DFT results

Crystal & Symmetry & Case & Functional & Result \\
\hline
ThPdSn & F-43m & - & MACE-MPA-0 (machine-learned potential) & lowest optical phonon at the zone centre (negative if imaginary) 118.2 cm⁻¹ \\
La2YMn2O7 & Cmcm & - & PBE+U & largest spin moment on one atom 4.250 μB \\
tantalum disulfide & - & 2D sheet, strained -1% along both in-plane axes & PBE & mean distance to the nearest neighbour 2.474 Å; height between the outermost atoms 3.093 Å; shortest distance from Ta to its first shell of neighbours 2.474 Å; longest distance from Ta to its first shell of neighbours 2.474 Å \\
ScGa2B3N6 & Cm & - & PET-MAD-S 1.6 (machine-learned potential) & volume 9.0 Å³/atom \\